Formula, Symmetry, Case, Theory, Theoretical bandgap energy [eV]
barium calcium palladium phosphide BaCaPd4P4, "I4/mmm, No. 139", -, vdW-DF-C09, 0.00
ZnSiTe3, -, ultrathin sheet, revPBE, 0.00